Computed values

DFT (LDA) predicts that HfTeSe2S2 in P-1 has a ΔEf of -0.75 eV atom⁻¹. DFT-HSE06 gives CaPtH2 in R-3m a theoretical min. direct gap of 1.396 eV. DFT-r2SCAN predicts that orthorhombic IrAl7 in Cmmm has a ρ(300 K) of 14.1 uOhm cm. DFT-HSE06 gives Y3Au2Ga in P4/mmm a theoretical Eg of 0.00 eV. DFT-r2SCAN gives trigonal CaMn2P2 in P-3m1 (-1.5% uniaxial deformation along [0001]) a net spin moment of 1.20 μB per atom. DFT-PBEsol predicts that cubic Ba2GaBiO6 in Fm-3m (remark: without LO-TO splitting) has a highest-frequency Γ mode without LO–TO splitting of 656 1/cm. DFT-PBEsol predicts that cubic Sc2RuCo in Fm-3m has an elastic stiffness coefficient c44 of 56.82 GPa, a Poisson's ratio νH in the Hill approximation of 0.302, a polycrystalline longitudinal elastic wave velocity vl of 5.848 km/s, an aggregate shear-wave velocity VS of 3.114 km/s and an elastic-constant Debye temperature TD of 417.8 K. HSE06+D3(BJ) predicts that monoclinic Hf3TaS6Te2 in C2/m has a theoretical Eg of 0.00 eV. DFT-r2SCAN gives monoclinic Ba3MoO6 in C2/m (-0.75% isotropic strain within the (001) plane) a d_max from O to its first coordination shell of 1.931 Å and a strain along the (001) plane normal of 0.888 %. DFT-r2SCAN gives CdZn3STe3 in Amm2 a harmonic mean of the directional hole effective masses of 0.259 mₑ and a maximum phonon frequency at Γ (simulation cell) of 267.1 1/cm. MEAM (force field) predicts that MoPt in Pmma (-1% uniaxial strain along [001]) has a lowest Γ-point phonon frequency excluding acoustic modes (imaginary reported as negative) of 84.07 1/cm. DFT-HSE06 gives tetragonal Ca2CuAuO4 in P4/mmm (remark: without LO-TO splitting) a highest-frequency Γ mode without LO–TO splitting of 826 1/cm. MN12-SX gives 1T-platinum disulphide in P-3m1 a theoretical Eg of 1.44 eV. As measured, PtS2 (P-3m1) has a band gap of 0.95 eV (layer-type structure). MACE-MPA-0 (machine-learned potential) predicts that CaTi2N3 in Immm has a bulk modulus K of 151 GPa. SevenNet-l3i5 (machine-learned potential) gives orthorhombic Sc4Pd3AuAg4 in Imm2 an aggregate shear-wave velocity VS of 1.828 km/s and an elastic-constant Debye temperature TD of 232.7 K. PBEsol+D3(BJ) predicts that LaZn2GaGe in Imm2 has a V/N of 18.3 Å^3/atom.